DFT results

Ba2AgCuSb2 in P-6m2, in the Ba2AgCuAs2 lattice by MACE-MPA-0 (machine-learned potential) (remark: without LO-TO splitting) -> highest Γ-point phonon frequency 211 cm-1